First-principles data

| Crystal | System | Functional | Remark | Result |
|---|---|---|---|---|
| dried amorphous SiO2, with strained, exposed Si and 1.4 free OH per nm² | O atom (in CH3O; bonded to C, and to Si of the surface) of reacted SiPh(OMe)3 (split into C8H11O2Si (on O) and CH3O (on Si)), coverage 0.69 per nm² | r2SCAN ΔSCF on r2SCAN+rVV10 geometries | its lab check passed, but had no case like this; one small patch, and a learned potential made the glass; the surface is metastable, as it has a lower form; other products may be lower | O 1s binding energy (referenced to the vacuum level of the adsorbate-free surface, calibrated to one measured line) 537.42 eV; O 1s core-level shift with respect to the substrate line -0.74 eV; O 1s XPS shift due to initial-state effects, measured from the substrate's own peak -0.83 eV; final-state (screening) contribution to the O 1s binding energy shift from the substrate line 0.09 eV |
| bare (111)-oriented iridium surface | O atom (in CO; bonded to C; one of 2 alike) of reacted CoCp(CO)2 (split into C5H5Co (on Ir) and 2 × CO (on Ir)), adsorbed at an areal density of 0.98/nm² | RPBE ΔSCF on r2SCAN+rVV10 geometries | its lab check passed, but had no case like this; other products may be lower | O 1s binding energy (referenced to the Fermi level, calibrated to one measured line) 532.17 eV |